## wurtzite MgS (P63mc)
r2SCAN results
energy separation between the two highest valence bands: 0.03 eV

## Cs6CaCl8 (R-3)
r2SCAN+rVV10 results
energy separation between the two highest valence bands: 0.00 eV

## monoclinic Pr$_{2}$SiO$_{4}$Te
r2SCAN results
energy separation between the two highest valence bands: 0.16 eV

## LuLi$_{3}$As$_{2}$ (P-3m1)
r2SCAN results
energy separation between the two highest valence bands: 0.27 eV

## scheelite-type VErO$_{4}$
r2SCAN results
energy separation between the two highest valence bands: 0.00 eV

## Cs$_{4}$GeP$_{4}$S$_{12}$ (C2/c)
r2SCAN+rVV10 results
energy separation between the two highest valence bands: 0.00 eV

## CuYCaTe$_{3}$ (Cmcm)
r2SCAN+rVV10 results
energy separation between the two highest valence bands: 0.01 eV

## ZrS$_{2}$ (Fd-3m)
r2SCAN results
energy separation between the two highest valence bands: 0.00 eV